HSE06 on r2SCAN geometries run on gallium zinc oxide (amorphous, 5 Ga per 1 Zn), Ga atom (bonded to 4 O; 3.24 Å from the defect) at interstitial H (charge +1; as a hydroxyl; nearest metals Ga at 2.4 Å, Ga at 2.4 Å, Ga at 2.4 Å, Ga at 2.5 Å and Ga at 2.9 Å) (remark: such values missed their lab check; a learned potential made the glass) finished: quadrupole coupling C_Q of ⁷¹Ga = -11.4 MHz
r2SCAN run on amorphous InGaZnO4 of low density (5.53 g/cm³), Ga atom (bonded to 5 O; 3.79 Å from the defect) at two interstitial H from a split H2 (charge 0; as one H on metal and a hydroxyl; the metals nearest to either H are Zn at 1.6 Å, Ga at 2.4 Å, Zn at 2.5 Å, Ga at 2.6 Å and Zn at 2.7 Å) (remark: such values missed their lab check; a learned potential made the glass) finished: quadrupole coupling C_Q of ⁷¹Ga = 21.2 MHz, field-gradient asymmetry η = 0.67